Computed values

According to r²SCAN+rVV10, the Mg₂TeO₅(100) surface in C2/c, No. 15 has a surface energy per unit area of 1.26 J m-2. According to r²SCAN, the InY₃O₆(310) surface in P1, No. 1 has a surface energy per unit area of 1.31 J m-2. According to r²SCAN, the IrRh₅Hf₄(001) surface in Cmmm, No. 65 has a surface energy per unit area of 1.87 J m-2. At the r²SCAN level, the Pt₃RhSi₈(111) surface in Pm-3m, No. 221 shows a surface energy per unit area of 0.92 J m-2. At the r²SCAN+rVV10 level, the (20-1) surface of Sn16Sb(BF4)7F28 in Cm shows a surface energy per unit area of 0.19 J m-2. According to r²SCAN, the BiSrBaSbO₆(11-20) surface in R3, No. 146 has a surface energy per unit area of 0.71 J m-2. According to PBEsol, the Nb₆Mg₃O₁₁(0001) surface in P-3m1, No. 164 has a surface energy per unit area of 1.49 J m-2. At the r²SCAN level, the hcp Tm(10-12) surface shows a surface energy per unit area of 1.18 J m-2. According to r²SCAN, the double perovskite TaInSr₂O₆(11-3) surface has a surface energy per unit area of 1.40 J m-2. According to r²SCAN+rVV10, the CdCaSe₂(001) surface in P-4m2, No. 115 (remark: may be polar) has a surface energy per unit area of 1.60 J m-2. At the r²SCAN+rVV10 level, the SnZnCu₂TeSe₃(20-1) surface in Cm, No. 8 shows a surface energy per unit area of 0.54 J m-2. According to r²SCAN, the CrSi2-type TaGe₂(11-20) surface has a surface energy per unit area of 1.54 J m-2.